Simulation summary

Rb2PuAs2O6 (space group C2/m) by DFT (r2SCAN) -> magnetic moment 0.4 μB/atom
Ta5Mo4Ni (space group P4/mmm) by DFT (r2SCAN) -> magnetic moment 0.0 μB/atom
Ca2Mn(AsO4)2·2H2O (space group P21/c) by r²SCAN+U -> magnetic moment 0.0 μB/atom
lead cobalt osmium oxide (PbCoOsO₆) (space group P312) by r²SCAN+U -> magnetic moment 0.0 μB/atom
La5Y (space group Cmmm) by DFT (r2SCAN) -> magnetic moment 0.0 μB/atom
CoNi intermetallic (space group I4₁/amd) by DFT (r2SCAN) -> magnetic moment 1.3 μB/atom [measured: CoNi (Fm-3m): saturation moment per atom 1.2 μB (extrapolated to 0 K and infinite field, magnetic induction)]
cesium chromium fluoride (Cs₂CrF₆) (space group Fm-3m) by r²SCAN+U -> magnetic moment 0.2 μB/atom
Rb3U2Ge2O11 (space group P21/c) by r²SCAN+U -> magnetic moment 0.1 μB/atom
La4CoIr (space group Cmmm) by DFT (r2SCAN) -> magnetic moment 0.0 μB/atom
strontium bismuth magnesium oxide (Sr₂BiMgO₆) (space group P2₁/c) by DFT (r2SCAN) -> magnetic moment 0.1 μB/atom
TiNi₉In₂ intermetallic (space group P4/mmm) by DFT (r2SCAN) -> magnetic moment 0.1 μB/atom
Ni₄IrPd intermetallic (space group P4/mmm) by DFT (r2SCAN) -> magnetic moment 0.7 μB/atom
V₁₂RhAl₃ intermetallic (space group Pmmm) by DFT (r2SCAN) -> magnetic moment 0.0 μB/atom
barium scandium uranium oxide (Ba₃ScU₂O₉) (space group Cm) by r²SCAN+U -> magnetic moment 0.2 μB/atom
strontium gadolinium oxide (SrGd₂O₄) (space group Pnma) by DFT (r2SCAN) -> magnetic moment 0.0 μB/atom
CsMnP₂Se₇ (space group C2) by r²SCAN+rVV10 -> magnetic moment 0.4 μB/atom
Fe₃V₂W(PO₄)₆ (space group R3) by r²SCAN+U -> magnetic moment 0.1 μB/atom
potassium iridium bromide (K₂IrBr₆) (space group C2/m) by r²SCAN+rVV10 -> magnetic moment 0.1 μB/atom
MnRu5 (space group Cm) by DFT (r2SCAN) -> magnetic moment 0.0 μB/atom
YZrAl2 (space group Pmmm) by DFT (r2SCAN) -> magnetic moment 0.0 μB/atom
orthorhombic Sr₂VO₄ by r²SCAN+U -> magnetic moment 0.0 μB/atom
chromium titanium sulfide (CrTi₂S₄) (space group C2/m) by DFT (r2SCAN) -> magnetic moment 0.0 μB/atom
cesium cerium bromide (CsCeBr₄) (space group Cmcm) by r²SCAN+U -> magnetic moment 0.0 μB/atom
NaVSe2 (space group R-3m) by DFT (r2SCAN) -> magnetic moment 0.5 μB/atom